{"compound": "gallium- and scandium-doped Pca2_1 Hf₀.₅Zr₀.₅O₂ with the two dopants on 3.12% and 3.12% of the cation sites respectively and 1.56% of the O sites vacant for charge compensation", "system": "stress-free, one quasi-random Hf15Zr15GaScO63 cell, uniform polarization reversal with the polar and spacer layers swapping roles", "method": "r²SCAN+rVV10", "remark": "this method missed its lab check; another path to the same state is lower; real films switch at far lower fields", "intrinsic coercive field from the path's steepest slope (forward) [MV/cm]": 17.1, "intrinsic coercive field from the path's steepest slope (backward) [MV/cm]": 13.7}
{"compound": "gaseous RuH2(CO)4⁺", "system": "doublet, rearranged, cation of: tetracarbonyldihydridoruthenium", "method": "ωB97X-D3(BJ)", "shortest Ru-H distance [Å]": 1.891, "shortest Ru-C distance [Å]": 1.996}
{"compound": "gas-phase dissociative electron attachment e⁻ + Hf(NMe2)3(OH) → Hf(NMe2)2(OH) + NMe2⁻", "method": "ωB97M-V//ωB97X-D3(BJ)", "remark": "not checked against measurements", "thermochemical threshold energy at 0 K [eV]": 3.65}
{"compound": "gas-phase dissociation c-C4HF7 → c-C4F7 + H", "system": "parent molecule: heptafluorocyclobutane", "method": "PBE0-D3(BJ)//ωB97X-D3(BJ)", "remark": "not checked against measurements", "bond dissociation energy at 0 K [eV]": 4.00}
{"compound": "pristine Ru(0001)", "system": "reaction Ru(EtCp)2 → C14H17Ru* + H* (by C-H scission; Ru(EtCp)2 = bis(ethylcyclopentadienyl)ruthenium) at a full inhibitor layer of 3-hexyne (bound by hexyne → C6H9* + ½ H2; 3.2 per nm²), 1.57 nm² cell", "method": "r²SCAN+rVV10", "remark": "an unconfirmed saddle", "reacting C-H distance at the transition state [Å]": 1.52, "reacting H-Ru distance at the transition state [Å]": 2.63, "reacting C-Ru distance at the transition state [Å]": 2.28}
{"compound": "a-SiCN:H (21 at.% H, Si₄₆N₃₂C₂₆H₂₈)", "system": "reaction Si-C + NH3 → Si-NH2 + H-C of one molecule with one Si-C bond, at one 1.92 Å bond picked for a low transition state, with the attacked Si bonded to 1 H, 1 N and 2 C, and the leaving C to 1 H and 3 Si at angles of 97°, 112° and 133° to the bond", "method": "PBE0-D3(BJ) on r²SCAN+rVV10 geometries", "remark": "not checked against measurements; the glass is a bond-switching model; this glass's gap and easiest reactions may be those of defects", "energy of the molecule beside the bond before it reacts (relative to the free gas and the empty glass) [eV]": -0.58}
{"compound": "gas-phase reaction WH2Cp2 → WCp2 + H2", "method": "r²SCAN-D4//PBE0-D3(BJ)", "remark": "not checked against measurements", "reaction enthalpy at 298 K [kJ/mol]": 175.6}
{"compound": "amorphous In-Ga-O with In:Ga = 3:1", "system": "In atom (bonded to 6 O; 3.58 Å from the defect) at interstitial H (charge +1; as a hydroxyl; nearest metals In at 2.7 Å, In at 2.8 Å, In at 2.8 Å, In at 3.0 Å and In at 3.0 Å)", "method": "r2SCAN meta-GGA", "remark": "not checked against measurements; a learned potential made the glass; includes a lasting rearrangement of the glass; without the cell's charged background, about 0.2 eV higher per unit of positive charge; with the core hole its sign may differ", "initial-state In 1s binding-energy shift (relative to its element's mean in the defect-free film) [eV]": -0.03, "initial-state In 1s binding-energy shift (relative to the same atom without the defect) [eV]": 0.35}
{"compound": "pair of neutral Ne and Ba atoms in vacuum", "system": "lowest electronic state found, relative to the separate atoms", "method": "scalar-relativistic MP2", "remark": "not checked against measurements", "interaction energy (3.25 Å apart) [eV]": 0.120, "interaction energy (3.5 Å apart) [eV]": 0.079}
{"compound": "Mo", "space_group": "Im-3m", "system": "under a constant hydrostatic tension of 2 GPa, in tension along [100], other stresses relaxed, stress and strain counted from the hydrostatic state", "method": "r2SCAN meta-GGA", "strain enthalpy (at 15% tensile strain) [meV/atom]": 297.6}
{"compound": "amorphous In-Zn-O with In:Zn = 1:3", "system": "O atom (bonded to 4 Zn; 3.68 Å from the defect) at interstitial H (charge +1; as a hydroxyl; nearest metals Zn at 2.5 Å, In at 2.6 Å, Zn at 2.6 Å, Zn at 2.6 Å and Zn at 2.6 Å)", "method": "HSE06 on r²SCAN geometries", "remark": "such values missed their lab check; a learned potential made the glass", "quadrupole coupling C_Q of ¹⁷O [MHz]": 5.34}
{"compound": "surface step SiH₃OC(CH₃)(CHC(CH₃)(O))* → acac* + SiH₃* on the Ni/Si-terminated NiSi(111) surface", "system": "acac: acetylacetonate", "method": "optB88-vdW//rev-vdW-DF2", "remark": "the same calculation in rev-vdW-DF2 missed its lab check; a lower, chelated state may have been missed", "activation barrier from the adsorbed reactant [eV]": 0.45}
{"compound": "a-InGaZnO₄ obtained at a quenching rate of 3 K ps⁻¹", "system": "O atom (bonded to 1 In, 2 Ga and 1 Zn; 2.66 Å from the defect) at an O vacancy (charge 0; the missing O was bonded to 1 In, 1 Ga and 1 Zn; nearest metals In at 1.7 Å, Zn at 2.0 Å, Ga at 2.1 Å, Zn at 2.8 Å and Ga at 3.1 Å)", "method": "r2SCAN meta-GGA", "remark": "not checked against measurements; a learned potential made the glass; it may ionize in a larger cell; with the core hole its sign may differ", "initial-state O 1s binding-energy shift (relative to its element's mean in the defect-free film) [eV]": 0.65, "initial-state O 1s binding-energy shift (relative to the same atom without the defect) [eV]": 0.36}
{"compound": "an isolated pair of neutral Ar and Bi atoms", "system": "lowest electronic state found, relative to the separate atoms", "method": "scalar-relativistic CCSD(T)", "remark": "not checked against measurements", "interaction energy (0.9 Å apart) [eV]": 291.1}
{"compound": "Zn_Al substitutional defect at the 180° DW on (21-30) in wz-AlN", "system": "an IDB* with a kink every 2½ cells, whose step moves those kinks, charge -1, one defect per 82 Å² of wall", "method": "r²SCAN on r²SCAN+rVV10 geometries", "remark": "not checked against measurements", "barrier for the same area of wall without the defect [eV]": 1.027}
{"compound": "cyclo-CCH₂CH₂CHCCHCH₂CH adsorption structure on Ir(111)", "method": "optB88-vdW//rev-vdW-DF2", "remark": "the same calculation in rev-vdW-DF2 missed its lab check", "formation energy (against CH4(g) and H2(g)) [eV]": 6.53}
{"compound": "gaseous RuO(NH2NH)F3", "method": "r²SCAN-D4//ωB97X-D3(BJ)", "energy of the triplet relative to the singlet [kJ/mol]": 61.8}
{"compound": "aqueous etch step in which acid hydrolysis with H₃O⁺ breaks the Si-N bond of Si(NH₂)₂-NH in silicon nitride modeled as the ring cluster Si(NH₂)₂NH(SiH₂NH)", "system": "3 further explicit waters, etchant at 1 mol/L, associative path", "method": "LC-ωPBE-D3(BJ)/SMD//B3LYP-D4", "remark": "this method missed its lab check", "Gibbs energy of the reactant complex relative to the separated reactants (25 °C) [kJ/mol]": -12.7, "Gibbs energy of the first transition state relative to the separated reactants (Si-O forms, 25 °C) [kJ/mol]": 3.4, "Gibbs energy of the first intermediate relative to the separated reactants (adduct, 25 °C) [kJ/mol]": -11.9, "Gibbs energy of the second intermediate relative to the separated reactants (adduct, 25 °C) [kJ/mol]": -10.1, "Gibbs energy of the third intermediate relative to the separated reactants (adduct, 25 °C) [kJ/mol]": -65.6, "Gibbs energy of the fourth transition state relative to the separated reactants (2 H transfers, 25 °C) [kJ/mol]": -48.9}
{"compound": "gaseous V(NMe2)4⁺", "system": "cation of: tetrakis(dimethylamido)vanadium", "method": "ωB97M-V//ωB97X-D3(BJ)", "ground-state spin multiplicity": 1}
{"compound": "an isolated pair of neutral S and Au atoms", "system": "lowest electronic state found, classical scattering by the repulsive part of the potential, Au striking S at rest, by laboratory energy", "method": "scalar-relativistic r²SCAN", "remark": "not checked against measurements", "nuclear stopping cross section (at 714 eV) [eV Å²]": 699, "nuclear stopping cross section (at 2143 eV) [eV Å²]": 1340, "nuclear stopping cross section (at 7144 eV) [eV Å²]": 2440, "nuclear stopping cross section (at 21431 eV) [eV Å²]": 3730}
{"compound": "alpha-quartz silica", "space_group": "P3₂21, trigonal", "system": "Fᵢ-As(Si) pair, charge +1, spin 1/2, about C1 symmetry, nucleus: Si with 4 O at 1.60 to 1.65 Å, 2.57 Å from the atom with the most spin", "method": "DD-PBE0 on HSE06 geometries", "remark": "the isotropic part lacks core polarization", "isotropic ²⁹Si hyperfine coupling a [MHz]": 14.4, "axial ²⁹Si hyperfine coupling b (A∥ = a + 2b) [MHz]": -0.74}
{"compound": "a-Si₃N₄ with 4.3 NH₂/nm² and 4.3 NH/nm²", "system": "reaction N-H* + MoO2Cl2 → N-MoO2Cl* + HCl at a full inhibitor layer of trichloro(propyl)silane (bound by Si(nPr)Cl3 + H* → SiC3H7Cl2* + HCl; 2.6 per nm²), 1.16 nm² cell", "method": "rev-vdW-DF2//r²SCAN+rVV10", "remark": "not checked against measurements; its edge-sharing tetrahedra may be unusually reactive; one patch of a glass that a learned potential made; the slab has a lower form", "reaction energy (from the separated reactants to the separated products) [eV]": 0.67}
{"compound": "polar Pca2₁ phase of Hf₀.₂₅Zr₀.₇₅O₂ with 6.25 cat.% Ge", "system": "stress-free, one quasi-random Zr23Hf7Ge2O64 cell", "method": "DFT-LDA", "mean static permittivity (at fixed strain)": 24.9, "static permittivity along the long axis a (at fixed strain)": 20.3, "static permittivity along b (at fixed strain)": 27.1, "static permittivity along the polar axis c (at fixed strain)": 27.3}
{"compound": "gas-phase dissociative ionization e⁻ + CoCp(CO)(PH3) → Co(CO)(PH3)⁺ + Cp + 2 e⁻", "method": "B2GP-PLYP-D3(BJ)//ωB97X-D3(BJ)", "remark": "not checked against measurements", "thermochemical threshold energy at 0 K [eV]": 10.57}
{"compound": "gas-phase ion-pair dissociation e⁻ + CHFBrI → CHFBr⁺ + I⁻ + e⁻", "method": "PBE0-D3(BJ)//ωB97X-D3(BJ)", "remark": "not checked against measurements", "thermochemical threshold energy at 0 K [eV]": 7.46}
{"compound": "SiH₂(ads) on IrSi(011) (b < a < c setting) with outermost Si layer", "method": "rev-vdW-DF2", "remark": "some starts fell apart, so it may be short-lived", "shortest bond from adsorbate Si to surface Ir [Å]": 2.37, "Si-H bond length within the adsorbate [Å]": 1.50}
{"compound": "reaction Rh(C2H4)2(Cp)* + H* → Rh(C2H4)2* + CpH* on Rh(111)", "method": "optB88-vdW//rev-vdW-DF2", "remark": "the same calculation in rev-vdW-DF2 missed its lab check; only an estimate, as no saddle converged", "activation barrier from the separately adsorbed reactants [eV]": 0.87}
{"compound": "H-covered GaN(0001)", "system": "neutral Si atom on Ga's site, H on three top atoms in four, 1.05 nm² cell", "method": "r²SCAN+rVV10", "remark": "the polar slab has an unscreened field; the reference has a trapped carrier, so it depends on that one's depth", "mean length of the Si atom's bonds to the host (in the top atomic layer (a covered site)) [Å]": 1.78, "mean length of the Si atom's bonds to the host (in the top atomic layer (a threefold site)) [Å]": 1.78, "mean length of the Si atom's bonds to the host (in the third atomic layer) [Å]": 1.77, "mean length of the Si atom's bonds to the host (in the fifth atomic layer) [Å]": 1.78}
{"compound": "CH₃CHNCH₃ adsorbed on the Al/Ni-terminated NiAl(110) surface", "method": "detailed balance with unit sticking on optB88-vdW//rev-vdW-DF2", "remark": "the same calculation in rev-vdW-DF2 missed its lab check on binding energies", "log10 of the desorption rate constant in s⁻¹ (200 °C)": 6.0, "log10 of the desorption rate constant in s⁻¹ (300 °C)": 7.7, "log10 of the desorption rate constant in s⁻¹ (400 °C)": 8.9}
{"compound": "tetragonal (P42/nmc) HfO2 with Gd on 6.25% of the cation sites and Ta on 6.25% of the cation sites", "system": "stress-free, one quasi-random Hf28Gd2Ta2O64 cell", "method": "DFT-LDA", "remark": "the same calculation in r2SCAN+rVV10 missed its lab check; the tetragonal cell is distorted, and is tetragonal only on average", "energy relative to the polar Pca21 phase [meV per formula unit]": 39.3}
{"compound": "amorphous In-Ga-Zn oxide (In:Ga:Zn = 3:1:1)", "system": "O atom (bonded to 2 In and 1 Ga; 3.45 Å from the defect) at interstitial H (charge -1; as a hydroxyl; nearest metals In at 2.7 Å, In at 2.8 Å, In at 2.9 Å, Ga at 2.9 Å and Zn at 3.1 Å)", "method": "HSE06 on r²SCAN geometries", "remark": "such values missed their lab check; a learned potential made the glass; it may ionize in a larger cell; metals trap two of the electrons, and in HSE06 such forms are almost never as stable as charge +1; includes a lasting rearrangement of the glass", "quadrupole coupling C_Q of ¹⁷O [MHz]": 5.87}
{"compound": "1T-titanium ditelluride", "system": "r2SCAN structure", "method": "r2SCAN meta-GGA", "remark": "without dispersion, so weakly bound layers or chains may lie too far apart; the lattice has imaginary phonons at 295 K in one or more functionals", "ballistic conductance per area (across the (0001) plane) [×10¹⁵ S/m²]": 0.0710, "ballistic conductance per area (across the (10-10) plane) [×10¹⁵ S/m²]": 0.234, "ballistic conductance per area (across the (11-20) plane) [×10¹⁵ S/m²]": 0.238, "ballistic conductance per area (across the (10-11) plane) [×10¹⁵ S/m²]": 0.216}